AuCu5Sn2 in Amm2, -2.25% biaxial strain in the (001) plane, other dimensions held; DFT-r2SCAN; density of states N(E) averaged over approximately EF ± 0.2 eV 0.238 states/eV per atom; strain energy 15.10 meV/atom; mean in-plane stress σ∥ (positive = tensile) -7.270 GPa
Mo3Ir2Cu3 in R32; r2SCAN-L; density of states N(E) averaged over approximately EF ± 0.2 eV 0.713 states/eV per atom
MgIrRhAl in F-43m, +3% biaxial strain in the (001) plane, other dimensions held; DFT (LDA); density of states N(E) averaged over approximately EF ± 0.2 eV 0.282 states/eV per atom; Fermi-surface average of vF 8.841 10⁵ m/s; strain energy 32.64 meV/atom; mean in-plane stress σ∥ (positive = tensile) 12.04 GPa
Ru3Ir2Cu2 in R-3m; r2SCAN+rVV10; density of states N(E) averaged over approximately EF ± 0.2 eV 0.827 states/eV per atom